Computed values

1. orthorhombic Y2NiRh (#51), superlattice with 1/1 periodicity: SevenNet-0 (machine-learned potential) formation energy per atom -0.56 eV atom⁻¹
2. hexagonal BaCaSi4 (#191), superlattice with 1/1 periodicity: r²SCAN formation energy per atom -0.36 eV atom⁻¹
3. orthorhombic LaCuZn2Ge (#44): SOGGA formation energy per atom -0.46 eV atom⁻¹
4. NbMoS4 (R3m), 1 + 1 superlattice: LDA (remark: doubtful: it includes the strain energy of another functional's geometry) formation energy per atom -1.25 eV atom⁻¹
5. trigonal Ba2AlGaSn2H2 (#156), superlattice with 1/1 periodicity: r2SCAN+D3(BJ) (remark: doubtful: it includes the strain energy of another functional's geometry) formation energy per atom -0.62 eV atom⁻¹
6. tetragonal Ba2NiPtRu2Ge4 (#115), superlattice with 2/2 periodicity: SevenNet-0 (machine-learned potential) (remark: doubtful: it relaxed to a cell whose proportions differ from the given one's by over 8%) formation energy per atom -0.60 eV atom⁻¹
7. CsRbZn2SbP (P-3m1), 2 + 2 superlattice: PET-OMat-S (machine-learned potential) formation energy per atom -0.34 eV atom⁻¹
8. AgAuZnGeTe4 (P2), 2 + 2 superlattice: WC (remark: doubtful: it includes the strain energy of another functional's geometry) formation energy per atom 0.00 eV atom⁻¹
9. Ti2TaWMo2Co2 (Pmm2), 2 + 2 superlattice: r²SCAN (remark: doubtful) formation energy per atom -0.04 eV atom⁻¹
10. tetragonal Zr4Mn3Rh (#123): PET-OMat-S (machine-learned potential) formation energy per atom -0.29 eV atom⁻¹
11. tetragonal BaMgBiH (#129): PET-OMat-S (machine-learned potential) formation energy per atom -0.61 eV atom⁻¹
12. Cu3Au-type VIr3: SOGGA formation energy per atom -0.49 eV atom⁻¹